Calculated properties

| crystal | symmetry | method | remark | ΔE_mix vs. I4/m Sr2RuSnO6 and I4/m Ba2RuSnO6 [meV per atom] |
|---|---|---|---|---|
| BaSrRuSnO6 | I-4, No. 82 | r²SCAN | doubtful: it includes the strain energy of another functional's geometry | 7.002 |